{"formula": "ordered W₀.₅Mo₀.₅Te₂", "sg": "No. 187", "case": "-3% (0001) biaxial strain", "xc": "rev-vdW-DF2", "calculated band gap [eV]": 0.61}
{"formula": "Sn2SSe", "sg": "Pmn21", "case": "+1% uniaxial strain along [001]", "xc": "WC", "calculated band gap [eV]": 0.50}